At the r²SCAN ΔSCF on r²SCAN+rVV10 geometries level, a surface F atom (bonded to 2 Hf, and to Hf of the adsorbate; 0.1 Å above the adsorbate-free surface's top heavy atom) beside intact adsorbed HfCl4 on monoclinic HfO$_2$ with a fluorinated (001) face carrying bridging fluorine at an areal density of 7.6 nm⁻² (coverage 0.95 × 10¹⁴ cm⁻²) (remark: its lab check passed, but had no case like this; one of several forms of this termination; the surface is metastable, as it has a lower form) shows an E$_B$(F 1s) (adsorbate-free surface E$_{vac}$ = 0, calibrated to one experimental line) of 691.23 eV. At the r²SCAN ΔSCF on r²SCAN+rVV10 geometries level, a surface F atom (bonded to Al; accepting an H bond from F; 0.4 Å above the adsorbate-free surface's top heavy atom) beside intact adsorbed HF on amorphous Al$_2$O$_3$ surface at a coverage of 7.2 F atoms per nm² (coverage 0.90 × 10¹⁴ cm⁻²) (remark: its lab check passed, but had no case like this; one small patch, and a learned potential made the glass; the surface is metastable, as it has a lower form; at best metastable, as a reacted form is lower; a bond of the surface opens) shows an E$_B$(F 1s) (adsorbate-free surface E$_{vac}$ = 0, calibrated to one experimental line) of 692.64 eV. According to r²SCAN ΔSCF on r²SCAN+rVV10 geometries, an F atom (in C2HF3O2; bonded to C; one of 3 alike) of reacted CF3COOH (turned into C3H4F3O2 (with CH3 from the slab, on Si)) on α-cristobalite SiO$_2$(101) surface with 2.4 OSi(CH3)3 and 2.4 OH groups per nm² (coverage 0.61 × 10¹⁴ cm⁻²) (remark: its lab check passed, but had no case like this; one of several forms of this termination; other products may be lower) has an E$_B$(F 1s) (adsorbate-free surface E$_{vac}$ = 0, calibrated to one experimental line) of 693.03 eV.